tetragonal Fe₃Pd₅ (P4/mmm, No. 123), (110) facet, 5.7 Å film | DFT-HSE06 | calculated band-gap energy: 0.00 eV
cubic InSnBi (F4̄3m, No. 216), (110) facet, 7.8 Å film | DFT-r2SCAN | mean nearest-neighbor separation: 3.097 angstrom | slab thickness d between the centres of the outermost atoms: 5.462 angstrom | shortest interatomic contact: 3.022 angstrom
cubic NH₄At (P4̄3m, No. 215), (110) facet, 15.4 Å film | HISS | VBM depth below vacuum: 5.70 eV
orthorhombic HfIn₂ (Cmmm, No. 65), (010) facet, 6.7 Å film | rMS-RPBEl (remark: doubtful) | N(E) within ~0.2 eV of EF: 0.500 states/eV per atom
La5Si3O (Fmmm) | HISS | N(E) within ~0.4 eV of EF: 0.629 states/eV per atom
MgNbPt2 (P4/mmm), (110) surface, 4.0 Å film | optB88-vdW | work function φ: 4.54 eV
hexagonal Sr₂Zn₆Ga₃ (P6̄2m, No. 189) | MACE-MPA-0 (machine-learned potential) (remark: without LO-TO splitting) | highest Γ-point phonon frequency: 174 cm^-1
rhombohedral Cu₂Al₅ (R3̄m, No. 166), gallium-on-aluminum substitution (Ga_Al) (next to 12 Al), 1 in 35 | DFT (LDA) | N(E) within ~0.4 eV of EF: 0.341 states/eV per atom
Ni2Ge (P63/mmc), Pb substituting for Ge, 1 in 12 | DFT-PBEsol | N(E) within ~0.4 eV of EF: 0.575 states/eV per atom
BeCd4Se4S (I-4) | mTASK | hole conductivity effective mass (directional harmonic mean): 0.391 m₀
tetragonal In₄P₂AsSb (I4̄, No. 82) | optB88-vdW | calculated electronic gap between occupied and empty levels: 0.023 eV
rhombohedral MgHfO₃ (R3̄, No. 148), neutral native hafnium interstitial (Hfᵢ), 40-atom cell, from the pure elements | DFT-HSE06 (remark: doubtful: it includes the strain energy of another functional's geometry) | ΔEf: 7.17 eV